Calculated properties

compound & symmetry & method & result \\
\hline
RbMnZnH$_{6}$ & P$\bar{6}$m2 & r2SCAN shifted to the HSE06 gap & ordinary index n$_{o}$ at 589 nm (E ⊥ c) 3.73; n$_{c}$(589 nm) 1.86 \\
BiIn2CrO6 & R3 & r2SCAN+U shifted to the HSE06 gap & ordinary index n$_{o}$ at 589 nm (E ⊥ c) 2.37; n$_{c}$(589 nm) 2.34 \\
BaCa$_{2}$MgSe$_{4}$ & Cmcm & r2SCAN+rVV10 shifted to the HSE06 gap & n (E ∥ a, λ = 589 nm) 2.35; refractive index along the b axis at 589 nm 2.35; n$_{c}$(589 nm) 2.33 \\
RbFeO2 & Pbca & r2SCAN+U shifted to the HSE06 gap & n (E ∥ a, λ = 589 nm) 1.89; refractive index along the b axis at 589 nm 1.89; n$_{c}$(589 nm) 1.91 \\
BaCu$_{2}$Ge$_{2}$O$_{7}$ & Pnma & r2SCAN shifted to the HSE06 gap & n (E ∥ a, λ = 589 nm) 1.78; refractive index along the b axis at 589 nm 1.84; n$_{c}$(589 nm) 1.98 \\
CsH$_{2}$F$_{3}$ & P2$_{1}$2$_{1}$2$_{1}$ & r2SCAN shifted to the HSE06 gap & n (E ∥ a, λ = 589 nm) 1.40; refractive index along the b axis at 589 nm 1.41; n$_{c}$(589 nm) 1.40 \\
Na3Y2USe6 & C2/m & r2SCAN+rVV10 shifted to the HSE06 gap & n (E ∥ a, λ = 589 nm) 2.11; refractive index along the b axis at 589 nm 2.12; refractive index at 589 nm normal to the ab plane 2.27 \\
NaInGeTe4 & I-4 & r2SCAN+rVV10 shifted to the HSE06 gap & ordinary index n$_{o}$ at 589 nm (E ⊥ c) 3.39; n$_{c}$(589 nm) 3.23 \\
NaLi3Pa2Se6 & C2/m & r2SCAN shifted to the HSE06 gap & RI at 589 nm (24° from the c axis) 2.43; RI at 589 nm (vibration direction 44° from b) 2.50; real part of the refractive index at 589 nm with the electric field 44° off the a axis 2.74 \\
Na$_{3}$Ca$_{3}$GaP$_{4}$ & P6$_{3}$mc & r2SCAN shifted to the HSE06 gap & ordinary index n$_{o}$ at 589 nm (E ⊥ c) 2.93; n$_{c}$(589 nm) 2.97 \\
BaCdPoO & P6$_{3}$mc & r2SCAN+rVV10 shifted to the HSE06 gap & ordinary index n$_{o}$ at 589 nm (E ⊥ c) 2.93; n$_{c}$(589 nm) 2.54 \\
InAlMoO6 & P42nm & r2SCAN shifted to the HSE06 gap & ordinary index n$_{o}$ at 589 nm (E ⊥ c) 2.48; n$_{c}$(589 nm) 2.45 \\